Computed values

Crystal & System & Functional & Remark & Result \\
\hline
gaseous MoO2H2 & name: dihydridodioxomolybdenum & PBE0-D3(BJ)//ωB97X-D3(BJ) & not checked against measurements & ionization energy without geometry relaxation 11.80 eV; adiabatic ionisation energy to the rearranged cation 8.49 eV; VEA 1.78 eV; adiabatic electron affinity Eea 2.34 eV; VDE (anion) 2.85 eV \\
gaseous ZrH2 & name: zirconium dihydride & B2GP-PLYP-D3(BJ)//ωB97X-D3(BJ) & not checked against measurements & ionization energy without geometry relaxation 7.02 eV; adiabatic IE 6.96 eV \\
gaseous InBr3(CO) & name: tribromo(carbonyl)indium & B2GP-PLYP-D3(BJ)//ωB97X-D3(BJ) & not checked against measurements & ionization energy without geometry relaxation 10.57 eV; adiabatic IE 9.82 eV; VEA 0.81 eV; electron affinity (adiabatic, anion in loosely held pieces) 2.18 eV; vertical detachment energy (VDE) of the anion as a loosely bound fragment complex 3.36 eV \\
gaseous Si(OH)2(OEt) & name: ethoxodihydroxosilicon & B2GP-PLYP-D3(BJ)//ωB97X-D3(BJ) & not checked against measurements & ionization energy without geometry relaxation 7.87 eV; adiabatic IE 6.31 eV; VEA 0.54 eV; adiabatic electron affinity Eea 1.28 eV; VDE (anion) 2.29 eV \\
gaseous RhCp(C2H4)2 & name: (cyclopentadienyl)bis(ethylene)rhodium & r²SCAN-D4//ωB97X-D3(BJ) & not checked against measurements & ionization energy without geometry relaxation 7.28 eV; adiabatic IE 6.84 eV \\
gaseous InCl(NEt2) & name: chloro(diethylamido)indium & ωB97M-V//ωB97X-D3(BJ) & not checked against measurements & ionization energy without geometry relaxation 8.34 eV; VEA 1.47 eV; adiabatic electron affinity Eea 2.47 eV; VDE (anion) 3.12 eV \\
gaseous HfHCl3 & name: trichlorohydridohafnium & CCSD(T)//ωB97X-D3(BJ) & not checked against measurements & ionization energy without geometry relaxation 11.58 eV; adiabatic IE 10.74 eV; VEA 0.48 eV; adiabatic electron affinity Eea 0.96 eV; VDE (anion) 1.85 eV \\
gaseous Ru(CO)3(NH3) & name: amminetricarbonylruthenium & B2GP-PLYP-D3(BJ)//ωB97X-D3(BJ) & not checked against measurements & ionization energy without geometry relaxation 7.86 eV; adiabatic IE 7.14 eV; adiabatic electron affinity Eea 0.77 eV; VDE (anion) 1.36 eV \\